DFT results

Calculations on the •Si≡O3 defect near the SiO₂/Si(001) interface (3.1 Å into the amorphous SiO2 from interface 1, total charge 0, reaction: Si• + H2 → Si-H + H) with RPBE + transition-state theory with a kT/h prefactor (remark: one path at one site in one model; an end point may not be fully relaxed; the same calculation in HSE06 missed its lab check) yield a log10(k_f/s⁻¹) with zero-point energy correction at 125 °C of 7.1 and a log10(k_f/s⁻¹) with zero-point energy correction at 400 °C of 9.7.
Calculations on polar orthorhombic (Pca2_1) Hf₀.₅Zr₀.₅O₂, Y on 3.12% of cation sites, Ga on 3.12% of cation sites, compensating O vacancies on 1.56% of O sites (stress-free, one quasi-random Hf15Zr15YGaO63 cell) with HSE06 on r²SCAN+rVV10 geometries (remark: not checked against measurements) yield a calculated E_gap (counting any defect levels) of 5.08 eV.
With transition-state theory on optB88-vdW//r²SCAN+rVV10, we obtain for the reaction O-H* + Ru(EtCp)2 → O-Ru(EtCp)* + EtCpH (Ru(EtCp)2 = bis(ethylcyclopentadienyl)ruthenium) at a full inhibitor layer of (dimethylamino)trimethylsilane (bound by SiMe3(NMe2) + H* → SiC3H9* + C2H7N; 2.5 per nm²), less one molecule per cell, on (101) surface of α-cristobalite SiO₂ with 4.9 single Si-OH groups per nm² (1.63 nm² cell, gas at 10 Pa) (remark: not checked against measurements; from a constrained structure, not a true saddle; with estimated vibrations) an Arrhenius activation energy at 250 °C, relative to the adsorbed state of 2.30 eV, a log10[k(250 °C)/s⁻¹] for the adsorbed precursor state reacting of -11.1, a log k_b (base 10, backward reaction, s⁻¹) at 250 °C of 4.1 and a log10 of the probability of reaction per gas-surface collision at 250 °C of -19.7.
Calculations on N on O's site in amorphous InGaZnO4 (cooled at 270 K/ps) (at an O site originally bonded to Ga at 1.88 Å, In at 2.08 Å, Zn at 2.28 Å, In at 2.36 Å) with r²SCAN (remark: a learned potential made the glass; not checked against measurements, and a related check on crystals missed; the RPA puts such levels lower in energy; one site in one model; includes a lasting rearrangement of the glass) yield a (−1/+1) charge transition level below the CBM of 0.98 eV.
With rev-vdW-DF2//r²SCAN+rVV10, we obtain for the reaction 1/2 O2(g) → O(surface) on bare Ru(0001) following oxygen adsorption, 11.9 × 10¹⁴ cm⁻² O added (0.76 nm² cell) (remark: r2SCAN+rVV10 missed its lab check) a ΔE_r averaged over coverage from 0 to this value of -2.57 eV and an interval-averaged reaction energy (coverage from 7.9/nm² to the current coverage) of -2.10 eV.
Calculations on the dipolar dissociation (DD) channel e⁻ + IrO₂H₂ → O⁻ + [Ir(O)H₂]⁺ + e⁻ (gas phase) with B2GP-PLYP-D3(BJ)//ωB97X-D3(BJ) (remark: not checked against measurements) yield a reaction threshold energy from thermochemistry at 0 K of 12.79 eV.
Calculations on the Cu(111) (A1)/IrAl(110) (CsCl prototype) heterojunction (listed from the bottom up, matched at 12:5 surface cells, strained by up to 1.7%, each crystal's close-packed rows turned from the last one's by 5°) with r²SCAN (remark: an idealized interface) yield an areal Bader charge density of the bottom Cu of -1.5 e/nm² and a net Bader charge per unit area on the top IrAl of 1.5 e/nm².
With HSE06 on r²SCAN+rVV10 geometries, we obtain for wurtzite AlN with Mg on 12.5% of the cation sites and Ti on 12.5% of the cation sites (stress-free, one quasi-random Al36Mg6Ti6N48 cell, uniform polarization reversal through the layered hexagonal structure) (remark: not checked against measurements) an energy barrier to polarisation reversal, ΔE_b of 110.8 meV per formula unit.